When I loss from SiIN(C(CH3)(NCH(CH3)2))(CH(CH3)2)* to give SiN(C(CH3)(NCH(CH3)2))(CH(CH3)2)* + I* on NiSi(111) (Ni/Si-terminated) is calculated with rev-vdW-DF2 (remark: the saddle has no imaginary mode on a rigid slab), the Si–I distance in the transition state, breaking bond is 2.80 angstrom, the net atomic Bader charges summed over the adsorbate in the transition state is -0.44 e and the zero-point energy correction to the forward activation energy is 0.03 eV.
When the elementary step SiI* + * → I* + Si* on Mo(110) with 16.9 Si/nm² pre-adsorbed (supercell area of 1.12 nm²) is calculated with rev-vdW-DF2 (remark: the barrier may be too high, as the path starts above the reactants' lowest state; the saddle has no imaginary mode on a rigid slab), the Si–I distance in the transition state, breaking bond is 2.88 angstrom, the net atomic Bader charges summed over the adsorbate in the transition state is -0.03 e and the zero-point energy correction to the forward activation energy is -0.03 eV.
We ran rev-vdW-DF2 on SiI2N(CH3)2* → SiIN(CH3)2* + I* on C49 TiSi2(021) (Si-terminated, a < c < b setting) and found that its Si–I distance in the transition state, breaking bond is 4.50 angstrom, its magnitude of the imaginary frequency at the transition state in the rigid-slab approximation is 23 cm⁻¹, its net atomic Bader charges summed over the adsorbate in the transition state is -0.87 e and its zero-point energy correction to the forward activation energy is -0.01 eV.
We ran rev-vdW-DF2 on SiHI* dissociation to SiH* + I* at the (111) surface of copper and found that its Si–I distance in the transition state, breaking bond is 3.42 angstrom, its magnitude of the imaginary frequency at the transition state in the rigid-slab approximation is 31 cm⁻¹, its net atomic Bader charges summed over the adsorbate in the transition state is -0.12 e and its zero-point energy correction to the forward activation energy is -0.02 eV.